Calculated properties

formula; space group; system; functional; remark; result
(101) BPt2Rh4Sc2 surface; I4/mmm, #139; 4.6 Å film; DFT (PBEsol); -; surface energy 2.23 J/m2
FeMg2O4; Fddd, #70; neutral interstitial O (O_i), 28-atom cell; PBEsol+SOC; -; "density of states within about 0.4 eV of the Fermi level 0.378 states/eV per atom; net spin moment of the cell 15.99 μB; largest spin moment on one atom 3.390 μB; largest orbital moment on one atom, in size 0.005 μB"
Hf2InTe4; P2/m, #10; Hf-site Nb (Nb_Hf) (site 1 of 2), 1 in 8; vdW-DF-C09; -; density of states within about 0.4 eV of the Fermi level 0.391 states/eV per atom
CIn2Y6; Fm-3m, #225; -; DFT (PBEsol); without LO-TO splitting; highest zone-center phonon frequency 443 cm-1